{"compound": "bare Mo(110) versus amorphous SiO2 with 4.1 OH per nm²", "system": "initial uptake of MoCl5 after the inhibitor hexafluoroacetylacetone (enol) (100 Pa; a full layer wherever it stays), precursor at 10 Pa", "method": "transition-state theory on optB88-vdW//r2SCAN+rVV10 (no better than guessing on published processes)", "remark": "r2SCAN+rVV10 missed its lab check on sticking probabilities; first steps on ideal surfaces, not a film's selectivity; one patch of a glass that a learned potential made; the limits are for a further step that takes 1 s or no time; the slab has a lower form; this approach missed its lab check on selectivity; uptake on Mo(110) is rough; uptake on SiO2 may be too low", "lower limit of log_10[R_uptake(Mo(110))/R_uptake(SiO₂)] at 250 °C": -12.2, "lower limit of log_10[R_uptake(Mo(110))/R_uptake(SiO₂)] at 400 °C": -13.1, "lower limit of log_10[R_uptake(Mo(110))/R_uptake(SiO₂)] at 550 °C": -13.4, "upper bound of log_10(r_Mo(110)/r_SiO₂), r = uptake rate, at 250 °C": -10.5, "upper bound of log_10(r_Mo(110)/r_SiO₂), r = uptake rate, at 400 °C": -8.8, "upper bound of log_10(r_Mo(110)/r_SiO₂), r = uptake rate, at 550 °C": -7.4}